gaseous CoF was studied in ωB97M-V//PBE0-D3(BJ) (remark: spin-contaminated), where its energy of the quintet relative to the triplet equals 31.1 kJ/mol. gaseous IrF5 was studied in r2SCAN-D4//PBE0-D3(BJ), where its energy of the quintet relative to the triplet equals 2.6 kJ/mol and its energy of the broken-symmetry singlet relative to the triplet equals 23.1 kJ/mol.